DFT results

Compound & Case & Method & Remark & Result \\
\hline
polar Pca2₁ phase of HfO$_{2}$ with 6.25 cat.% Ti & stress-free, Hf$_{30}$Ti$_{2}$O$_{64}$ SQS supercell, one configuration & HSE06 & not checked against measurements & Hill average of the bulk modulus, K$_{H}$ 183 GPa; Hill shear modulus, G$_{H}$ 110 GPa \\
bare Co(0001) & ordered monolayer of the alkyne C10H18 (R-C≡CH → RCC* + ½ H2, R = octyl), 4.76 molecules per nm², 1 per cell & BEEF-vdW on rev-vdW-DF2 geometries & not checked against measurements; uncertain by about 0.2 μB & spin moment change Δm$_{s}$ of the FM slab on coating -1.2 μB per molecule \\
SrTiO$_{3}$ (perovskite, 4 f.u. cell, 1 Ba in place of Sr) & (001) film at +3% biaxial strain, space group Pmm2, pseudocubic axes a ≤ b & r2SCAN+rVV10 & not checked against measurements; for one orientation of the dopants; its symmetry isn't settled & a-axis lattice constant 4.042 angstrom; length of lattice vector b 4.042 angstrom; lattice parameter c 3.843 angstrom; V/Z 62.78 Å³; average bond angle at the anions bridging octahedra 170.6 degrees \\
Ru(0001) (bare) versus SiOCH, represented by methylated amorphous SiO$_{2}$ with 2.8 Si–CH$_{3}$ and 1.4 OH per nm² & initial uptake of tricarbonyl(trimethylenemethane)ruthenium after the inhibitor benzaldehyde (100 Pa; a layer with a one-molecule gap in each cell wherever it stays), p$_{precursor}$ = 10 Pa & transition-state theory on r2SCAN+rVV10 (no better than guessing on published processes) & this method missed its lab check on sticking probabilities; first steps on ideal surfaces, not a film's selectivity; one patch of a glass that a learned potential made; the slab may have a lower form; this approach missed its lab check on selectivity; uptake on Ru(0001) may be too high; uptake on SiOCH is rough & log10 of the uptake rate ratio of Ru(0001) to SiOCH at 150 °C 10.1 \\